First-principles data

Q: What does DFT-PBEsol give for Al diffusion along the Σ17 (530)[001] symmetric tilt grain boundary in bcc Mo (remark: the same calculation in r2SCAN missed its lab check; may depend on the cell's width)?
A: The Em^[3-50] (Al interstitial/interstitialcy) is 1.76 eV.